Simulation summary

compound; symmetry; system; functional; remark; result
Au1 Pd4 Sn1; C2/m, #12; (110) facet, 10.7 Å film; PBEsol; -; calculated E_gap 0.0 eV
copper germanium sulfide; Imm2, #44; point defect Be_Ge, 1 in 5; HSE06; -; mean density of states in a window of roughly ±0.4 eV centred on EF 0.162 states/eV per atom
Pd1 Rh1 Sc2; P4/mmm, #123; (110) facet, 11.3 Å film; MACE-MPA-0 (machine-learned potential); -; specific surface energy 1.2 J m-2
Li1 Na5 O6; R32, #155; -; HSE06; -; direction-averaged hole mass mh (harmonic mean) 2.873 m₀
Ga1 Ir2 Zn1; P4/mmm, #123; (110) facet, 8.5 Å film; HSE06; -; work function φ 4.9 eV
Co1 Hf1 P1; Pnma, #62; neutral point defect Hf_Co, 24-atom cell; rev-vdW-DF2; doubtful; "M_tot per cell 0.003 Bohr magnetons; largest on-site spin moment 0.001 Bohr magnetons"
C2 Hf4 N3 Zr1; I4mm, #107; (110) facet, 4.6 Å film; r2SCAN; -; "average nearest-neighbor distance 2.194 Å; film thickness measured between the outermost atomic centers 2.477 Å; shortest interatomic distance 2.133 Å"
Ir1 Li2 Na2 O4; C2/m, #12; neutral point defect V_O (3-fold site), 27-atom cell; r2SCAN; -; "average outward movement of the atoms coordinating the defect site -0.073 Å; maximum displacement of a host atom from its unrelaxed position 0.136 Å"
Sc6RuGe2; P-62m; (10-10) surface, 12.5 Å film; N12; -; work function φ 2.7 eV
rocksalt zirconium carbide; -; point defect Li_Zr, 1 in 16; PBEsol; -; mean density of states in a window of roughly ±0.4 eV centred on EF 0.270 states/eV per atom
Mn2Cr3FeO8; R-3m; neutral Fe-on-Cr antisite, 28-atom cell; r2SCAN; -; "M_tot per cell 10 Bohr magnetons; largest on-site spin moment 4.040 Bohr magnetons"
CaAg2GeSi; I4mm; neutral Si-on-Ge antisite, 25-atom cell; HSE06; -; mean density of states in a window of roughly ±0.4 eV centred on EF 0.265 states/eV per atom
Hf3 N8 Nb2 V2 Zr1; P1, #1; -; PBEsol; -; "mean density of states in a window of roughly ±0.4 eV centred on EF 0.304 states/eV per atom; energy of mixing ΔE_mix (reference states: Hf2NbVN4 and Zr2NbVN4, both in space group Cm) -1.627 meV atom⁻¹"
As2 Ge1 Rb2; Ibam, #72; neutral point defect V_As, 30-atom cell, from the pure elements; AM05; doubtful: it includes the strain energy of another functional's geometry; ΔEf 1.5 eV
Ag1 S3 Sb1; C2/m, #12; -; r2SCAN; -; mean density of states in a window of roughly ±0.4 eV centred on EF 0.394 states/eV per atom
Co1 Fe1 Hf8 Zn2; I4/mmm, #139; -; r2SCAN; -; "longitudinal wave velocity of the polycrystalline aggregate 4.092 km s⁻¹; vt (polycrystal) 2.259 km s⁻¹; Debye temperature ΘD from the average sound velocity 282.9 K"